Computed values

According to r2SCAN, CuTiS3 (space group Pnma) has a size of the Ti NMR quadrupolar coupling C_Q of 11.3 MHz and a position of the highest-frequency peak in the titanium NQR spectrum of 2.34 MHz.
According to r2SCAN+U, PuOBr (space group P4/nmm) has a size of the Br NMR quadrupolar coupling C_Q of 44.2 MHz and a position of the highest-frequency peak in the bromine NQR spectrum of 22.3 MHz.
According to r2SCAN, Sr2LaPd9 (space group P6_3/mmc) has a size of the La NMR quadrupolar coupling C_Q of 64.2 MHz and a position of the highest-frequency peak in the lanthanum NQR spectrum of 13.8 MHz.
At the r2SCAN level, ZrTa2C3 (space group Immm) shows a size of the Ta NMR quadrupolar coupling C_Q of 320 MHz and a position of the highest-frequency peak in the tantalum NQR spectrum of 65.6 MHz.